Calculated properties

(100)-cut slab of alpha-PbO2-type TiO2 (Pbcn) with 6 cationic layers and vacuum on both sides, Miller indices referred to a 4.5 × 5.5 × 4.9 Å cell, 1 HF adsorbed per 27 Å² surface cell on each side by r2SCAN on r2SCAN+rVV10 geometries (remark: not checked against measurements; these methods wrongly put other TiO2 phases below rutile) -> relative energy (bulk P42/mnm rutile plus free HF at 0 K taken as zero) 63.0 meV per cation, bulk energy of the corresponding polymorph with respect to rutile (P42/mnm) -19.5 meV per cation